First-principles data

With r²SCAN, we obtain for migration of the Na interstitial in Ti2N in No. 136 a magnetic moment of the sodium atom in the minimum-energy configuration of 0 μB, a defect-induced volume change upon relaxation, lowest-energy state of 10.9 Å³, a d_min(Na-Ti) in the lowest-energy configuration of 2.33 Å and a d_min(Na-N) in the lowest-energy configuration of 2.53 Å.